WRu$_3$Al$_2$ in P4/mmm | optB88-vdW | density of states within about 0.4 eV of the Fermi level 0.524 states/eV per atom
YCuSi in Cmcm | r²SCAN | density of states within about 0.4 eV of the Fermi level 0.404 states/eV per atom
ordered CaCuSb$_{0.25}$As$_{0.75}$ in I4mm | r²SCAN+SOC | density of states within about 0.4 eV of the Fermi level 0.084 states/eV per atom | energy of mixing from CaCuAs and CaCuSb in the P4/nmm structure 11.69 meV/atom
AgMg$_5$ in P$\bar{6}$2m | PBEsol | density of states within about 0.4 eV of the Fermi level 0.308 states/eV per atom | highest zone-centre vibration of the computed cell 279.6 cm⁻¹
Rh2PdAuNi4Ge4 in I4mm, +0.8% biaxial strain in the (001) plane | HSE06 | density of states within about 0.4 eV of the Fermi level 0.192 states/eV per atom | energy relative to the unstrained cell 1.484 meV/atom | mean in-plane stress, positive in tension 2.166 GPa
Co$_4$HfNbSi$_4$ in Cmmm | HSE06 | density of states within about 0.4 eV of the Fermi level 0.302 states/eV per atom | shear modulus (Hill average) 133.7 GPa | Young's modulus (Hill average) 333.7 GPa | highest zone-centre vibration of the computed cell 542.8 cm⁻¹ | energy of mixing from Co2HfSi2 and Co2NbSi2 in the I4/mmm structure 4.950 meV/atom | Poisson's ratio (Hill average) 0.248
NiPt$_2$Au$_9$ in C2/m, biaxially strained by +1.5% in the (001) plane | HSE06 | density of states within about 0.4 eV of the Fermi level 0.360 states/eV per atom | energy relative to the unstrained cell 4.314 meV/atom | mean in-plane stress, positive in tension 2.504 GPa
MgLaMn$_2$Al in F222 | LDA | density of states within about 0.4 eV of the Fermi level 0.929 states/eV per atom | spin polarisation near the Fermi level -0.81 % | largest spin moment on one atom 1.327 μB
Sc$_4$AsP$_2$Bi in P2/m | r²SCAN | density of states within about 0.4 eV of the Fermi level 0.178 states/eV per atom | highest zone-centre vibration of the computed cell 317.9 cm⁻¹
Ni$_3$Au$_3$Ag$_2$ in Fmm2 | HSE06 (remark: doubtful: the cell isn't fully relaxed) | density of states within about 0.4 eV of the Fermi level 0.316 states/eV per atom | spin polarisation near the Fermi level -0.07 % | highest zone-centre vibration of the computed cell 192.2 cm⁻¹ | largest spin moment on one atom 1.016 μB
La$_3$YSc$_4$Sb$_4$ in I4mm, strained +5.4% in shear between [001] and [100] | HSE06 | density of states within about 0.4 eV of the Fermi level 0.686 states/eV per atom | energy relative to the unstrained cell 9.285 meV/atom | shear stress 1.988 GPa
HfZr$_2$N$_3$ in P$\bar{6}$m2, constrained to the HfNb$_2$N$_3$ lattice | BEEF-vdW | density of states within about 0.4 eV of the Fermi level 0.313 states/eV per atom
V$_3$Cr$_2$W$_7$ in Immm | LDA | density of states within about 0.4 eV of the Fermi level 0.527 states/eV per atom
Cd3AlB8 in P6/mmm | r²SCAN | density of states within about 0.4 eV of the Fermi level 0.209 states/eV per atom
ordered NbSe$_{0.75}$S$_{1.25}$ in Cm | rVV10 | density of states within about 0.4 eV of the Fermi level 0.559 states/eV per atom
PtAu in P4/nmm, periodic 4/4 multilayer | r²SCAN | density of states within about 0.4 eV of the Fermi level 0.795 states/eV per atom
LaMnSi$_3$ in Fmm2 | r²SCAN | density of states within about 0.4 eV of the Fermi level 0.635 states/eV per atom
MnP-type ZrTe | HISS | density of states within about 0.4 eV of the Fermi level 0.334 states/eV per atom
InCuTe$_2$ in P$\bar{4}$2$_1$m, constrained to the ScCuTe$_2$ lattice | TM | density of states within about 0.4 eV of the Fermi level 0.387 states/eV per atom
MoNb$_5$N$_6$ in P$\bar{6}$2m | HSEsol | density of states within about 0.4 eV of the Fermi level 0.134 states/eV per atom
HfV3S3Se5 in Pm, on the lattice of HfPt3S3Se5 | rVV10 | density of states within about 0.4 eV of the Fermi level 0.698 states/eV per atom | spin polarisation near the Fermi level 73.96 % | largest spin moment on one atom 1.315 μB
Ag2PbS3 in Cmc21, on the lattice of Ag2GeS3 | r²SCAN (remark: doubtful: this method may have relaxed the cell to another structure than the given one) | density of states within about 0.4 eV of the Fermi level 0.475 states/eV per atom
ordered Sc$_2$Hf$_{0.5}$Ti$_{0.5}$Ir$_3$ in C2/m, biaxially strained by +1% in the (100) plane | r²SCAN+SOC | density of states within about 0.4 eV of the Fermi level 0.428 states/eV per atom
B2 CoAl in Pm$\bar{3}$m | PBEsol | density of states within about 0.4 eV of the Fermi level 0.500 states/eV per atom | highest zone-centre vibration of the computed cell 397.9 cm⁻¹